- the reaction SiCl3CH3* → CH3* + SiCl3* on Mo(110): RPBE//rev-vdW-DF2 (remark: the path may rise further; only an estimate, as no saddle converged; further bonds break past the saddle; the reactant is unbound in this method, so this means little) activation barrier from the adsorbed reactant 0.23 eV
- surface reaction Al(N(CH3)2)F2(ads) → Al(N(CH3)2)F(ads) + F(ads) on aluminum-terminated Al3Ti(110): r²SCAN+rVV10//rev-vdW-DF2 (remark: the same calculation in rev-vdW-DF2 missed its lab check) activation barrier from the adsorbed reactant 0.73 eV, energy of the transition state relative to the gas-phase reactant -2.02 eV
- reaction C6H6* → cyclo[CCHCHCHCHCH]* + H* on N/Ti-terminated TiN(100): r²SCAN+rVV10//rev-vdW-DF2 (remark: the same calculation in rev-vdW-DF2 missed its lab check) activation barrier from the adsorbed reactant 1.57 eV, energy of the transition state relative to the gas-phase reactant 0.79 eV
- SiClF3(ads) → SiF3(ads) + Cl(ads) on Si-terminated TaSi2(10-12): optB88-vdW//rev-vdW-DF2 (remark: the same calculation in rev-vdW-DF2 missed its lab check) activation barrier from the adsorbed reactant 0.54 eV, energy of the transition state relative to the gas-phase reactant 0.17 eV
- dissociation step *CHCHCCHCHC → *CCHCHC + *C2H2 on the (110) facet of W: rev-vdW-DF2 (remark: this method missed its lab check) activation barrier from the adsorbed reactant 0.35 eV
- scission of CH3CNCH2* into CH3CNCH* and H* on the (100) face of the δ phase of Ni2Si terminated by Ni (axes b < a < c): rev-vdW-DF2 (remark: this method missed its lab check) activation barrier from the adsorbed reactant 0.84 eV
- reaction Cu(iPr-amd)* → Cu* + iPr-amd* on Al-terminated θ-CuAl2(001) precovered with 21.9 Cu per nm², 1.83 nm² cell, iPr-amd: N,N'-diisopropylacetamidinate: rev-vdW-DF2 (remark: this method missed its lab check on clean surfaces' barriers; the surface itself rearranges; the layer rearranges into a lower form than its reference; the saddle has no imaginary mode on a rigid slab; counts from the reactant's rearranged layer; the layer is metastable) activation barrier from the adsorbed reactant 0.21 eV
- reaction Rh(cod)(Cp)* → Rh(cyclo[CCHCHCHCH])(cod)* + H* on Rh(111) precovered with 5.7 NH per nm², 1.57 nm² cell, cod: 1,5-cyclooctadiene: RPBE//rev-vdW-DF2 (remark: the reactant is unbound in this method, so this means little) activation barrier from the adsorbed reactant 1.50 eV
- the reaction Ir(CH2CHCHCH2)* → Ir* + CH2CHCHCH2* on Ir(111): r²SCAN+rVV10//rev-vdW-DF2 (remark: the same calculation in rev-vdW-DF2 missed its lab check) activation barrier from the adsorbed reactant 1.03 eV
- loss of one H atom from adsorbed CH2CHNH2 to the Al/Ni-terminated NiAl(110) surface, leaving CH2CHNH* and H*: RPBE//rev-vdW-DF2 activation barrier from the adsorbed reactant 0.97 eV, energy of the transition state relative to the gas-phase reactant 1.01 eV
- loss of one I atom from adsorbed SiI2CH2CHCH2 to the Ni/Si-terminated NiSi(111) surface, leaving SiICH2CHCH2* and I*: rev-vdW-DF2 (remark: this method missed its lab check) activation barrier from the adsorbed reactant 0.10 eV
- SiH3CH2CHCH2(ads) → SiH2CH2CHCH2(ads) + H(ads) on Si-terminated NiSi2(111): rev-vdW-DF2 (remark: this method missed its lab check) activation barrier from the adsorbed reactant 0.73 eV, energy of the transition state relative to the gas-phase reactant -0.33 eV